{"formula": "rhombohedral sodium azide", "case": "O_{N} defect (4-fold site), 1 in 39", "xc": "r2SCAN+D3(BJ)-ATM", "remark": "doubtful: the cell's symmetry or starting geometry may have kept it from a lower structure", "substitutional energy [eV]": 1.10}